{"formula": "Au2SiSTe2", "sg": "No. 107", "xc": "PET-OMat-S (machine-learned potential)", "Voigt–Reuss–Hill shear modulus [GPa]": 17.09, "E_VRH [GPa]": 46.58, "VRH Poisson's ratio": 0.363, "polycrystalline P-wave velocity [km/s]": 3.076, "polycrystalline transverse sound velocity [km/s]": 1.427, "Debye temperature from elastic wave velocities [K]": 167.3}
{"formula": "W2Se", "sg": "C2/m", "xc": "DFT-PBEsol", "D(E) averaged from about 0.4 eV below to about 0.4 eV above EF [states/eV per atom]": 0.602}
{"formula": "Zn2AuPd5Ca8", "sg": "No. 42", "case": "17% unlike-species pairs, Fmm2 ordering", "xc": "DFT-r2SCAN", "ρ [g/cm^3]": 5.037, "average nearest-neighbor distance [angstrom]": 2.842, "a [angstrom]": 8.134, "b [angstrom]": 8.795, "cell length c [angstrom]": 21.76}
{"formula": "Au2KPO4", "sg": "No. 121", "xc": "DFT-r2SCAN", "ρ [g/cm^3]": 7.554, "average nearest-neighbor distance [angstrom]": 1.907, "a [angstrom]": 5.931, "cell length c [angstrom]": 6.598, "Au-site bond length averaged over the 4 nearest neighbours [angstrom]": 2.378}
{"formula": "6H-Ta2SrBa3O9", "case": "(0001) in-plane biaxial strain of +0.8%", "xc": "DFT-HSE06", "calculated Eg [eV]": 5.71}
{"formula": "In3ZnAu2", "sg": "No. 224", "xc": "DFT-HSE06", "cell volume per atom [Å^3/atom]": 22.5}
{"formula": "NiTaGe", "sg": "No. 189", "xc": "SevenNet-0 (machine-learned potential)", "Debye temperature from elastic wave velocities [K]": 265.1}
{"formula": "Ta2AgNaN4", "sg": "No. 1", "case": "pressure: 8 GPa", "xc": "DFT-PBEsol", "electron effective mass [m_0]": 0.51}